Computed values

TiVO3 in R-3 was studied in PBE, where its length of lattice vector a equals 5.057 angstrom and its unit-cell edge length c equals 14.07 angstrom.

Sb₈SeSTe₁₀ in P1̄ was studied in PBE+D3(BJ), where its D_calc equals 6.462 g/cm³, its average nearest-neighbor distance equals 2.981 angstrom, its length of lattice vector a equals 8.384 angstrom, its unit-cell parameter b equals 8.392 angstrom, its unit-cell edge length c equals 10.22 angstrom and its avg. distance from Se to its 6 NNs equals 3.018 angstrom.

Within PBE+D3(BJ), a two-dimensional structure of bismuth tellurochloride in P6₃mc (thickness 1 layer) is found to have an enthalpy of formation of -0.5 eV per atom.

The (100) surface plane of GaIn₂As₃ in Imm2 (8.5 Å slab) was studied in PBE, where its calculated smallest valence-to-conduction band gap at the same k-point equals 0.864 eV.

Within EAM (force field), the (111) surface plane of niobium in Im3̄m (4.8 Å slab) is found to have a surface energy σ of 2.3 J/m². When Nb (Im-3m) is measured, the mean surface energy is 2.1 J/m² (high temperature, printed temperature unit doubtful).

Within PBE+D3(BJ), a sheet of InS in P63/mmc (4 layers) is found to have a CBM depth below vacuum of 4.8 eV.

Within PBEsol, a neutral V_Rb center (next to 4 F and 2 H) in KRb₃H₂F₂ in I4/mmm (32-atom host supercell) (remark: doubtful: the moment doesn't fit the electron count, so bands are partly filled on this k-mesh) is found to have a calculated widest band gap in the vicinity of the Fermi level of 3.514 eV and a calculated E_gap (HOMO-LUMO) of 0.000 eV.

tin disulfide in I4̄2d was studied in r2SCAN+rVV10 (remark: doubtful: it relaxed to a cell whose proportions differ from the given one's by over 8%), where its calculated smallest valence-to-conduction band gap at the same k-point equals 2.143 eV. When SnS2 (CdI2 type (C6), P-3m1) is measured, the smallest direct gap is 2.88 eV (direct transition, optical absorption).

Within PBE, the (112̄0) surface plane of Cd₂MgTe₃ in P3m1 (7.0 Å slab) is found to have an average nearest-neighbor distance of 2.789 angstrom, a separation of the film's two opposite outermost atomic planes of 5.045 angstrom and a shortest nearest-neighbor distance of 2.753 angstrom.

HfCo₂Si₂ in I4/mmm was studied in PBEsol, where its density of states within about 0.2 eV of the Fermi energy equals 0.508 states/eV per atom.

The (001) surface plane of Sn₂Ni₃Sb₂ in C2/m (5.1 Å slab) was studied in PBEsol, where its work function equals 4.3 eV.

Cs2LiGaCl6 in P4/mmm was studied in HSE06@PBE, where its calculated Eg equals 2.1 eV.

Within revPBE, the (001) surface of rock-salt PbTe in Fm-3m (19.3 Å film) is found to have a calculated Eg of 1.0 eV. Experimentally, bulk PbTe (Fm-3m) has a band gap of 0.32 eV (direct).

Ga₄Sb₃As in P4̄3m was studied in WC, where its density of states within about 0.4 eV of the Fermi energy equals 0.039 states/eV per atom and its E_mix (ref. GaSb and GaAs, both F4̄3m) equals 19.40 meV per atom.

A two-dimensional structure of Bi₂ZnSe₄ in R3̄m (2 layers thick) was studied in PET-MAD-S 1.6+D3(BJ) (machine-learned potential), where its cleaving energy equals 0.4 J/m².

A Ge_Al center (site 2 of 3) in Al₆TaNb in Cmmm (substituted fraction x = 1/24) was studied in PBEsol, where its substitution energy E_sub equals 0.5 eV.

Within LDA, Si₅C in I4̄m2 is found to have a density of states within about 0.2 eV of the Fermi energy of 0.061 states/eV per atom.

Ga substituting for Al in AlPO4 in I-4 (1 in 5) was studied in PBEsol, where its length of lattice vector a equals 5.004 angstrom, its unit-cell edge length c equals 7.413 angstrom, its average distance from the dopant site to its 4 nearest neighbors equals 1.822 angstrom and its change in cell volume per atom equals -1.220 %.

Within r2SCAN+rVV10, the (0001) surface plane of Ni₃Hf in R3̄m (6.3 Å slab) is found to have a work function of 4.7 eV.

V₂O₂ClBr in Pmm2 was studied in PBE+D3(BJ), where its atomic volume equals 17 Å^3/atom.

Within WC, the (100) surface of Ru2CuAl6 in C2/m (12.5 Å film) is found to have a work function of 3.8 eV.

Within PBEsol, MoWTa in Cmmm is found to have a density of states within about 0.4 eV of the Fermi energy of 0.493 states/eV per atom and an E_mix (ref. W₂Mo and Ta₂Mo, both Fmmm) of -68.85 meV per atom.

A (111)-cut slab of tantalum (thickness ~10 Å, Au replacing the outermost Ta atoms) was studied in PBEsol, where its density of states within about 0.2 eV of the Fermi energy equals 1.166 states/eV per atom.

Ti₂Ca₄SiGeO₁₂ in I4/mmm was studied in MACE-MPA-0+D3(BJ) (machine-learned potential), where its atomic volume equals 11 Å^3/atom.